First-principles data

clean Mo(110) surface, bis(acetylacetonato)dicarbonylruthenium adsorbed, lateral cell area: 1.54 nm²
functional: r2SCAN+rVV10
remark: the adsorbed molecule has a nearly broken bond
shortest distance from the molecule's C to the surface's Mo: 2.09 Å
shortest distance from the molecule's Ru to the surface's Mo: 2.60 Å
shortest distance from the molecule's O to the surface's Mo: 2.11 Å
elongation of the molecule's most stretched Ru-O bond on adsorption: 51 %
net Bader charge of the adsorbed molecule: -3.56 e